Computed values

ordered Ag$_{2}$Cd$_{0.125}$Zn$_{0.875}$SiSe$_{4}$ (100) in I-4 was studied in r2SCAN meta-GGA, where its surface formation energy equals 0.99 J m⁻².

Within r²SCAN+rVV10, Ca$_{3}$Au$_{2}$Bi$_{2}$ (061) in Cmmm is found to have a surface formation energy of 0.75 J m⁻².

Within r2SCAN meta-GGA, Fe$_{5}$Pt$_{4}$ (211) in I4/mmm is found to have a surface formation energy of 2.05 J m⁻².

CaNb$_{2}$O$_{6}$ (101) in Pnma was studied in r2SCAN meta-GGA, where its surface formation energy equals 0.96 J m⁻².

Ba$_{7}$In$_{3}$O$_{2}$ (001) in I4/mmm was studied in r2SCAN meta-GGA, where its surface formation energy equals 0.25 J m⁻².

Ti$_{8}$Hg$_{4}$CN$_{3}$ (10-10) in P-3m1 was studied in r2SCAN meta-GGA, where its surface formation energy equals 1.68 J m⁻².

Within r2SCAN meta-GGA, the (211) surface of C15 HfW2 in Fd-3m is found to have a surface formation energy of 3.36 J m⁻².

The (331) surface of Tl2Pt2O7 in Fd-3m was studied in r2SCAN meta-GGA (remark: may be polar), where its surface formation energy equals 1.62 J m⁻².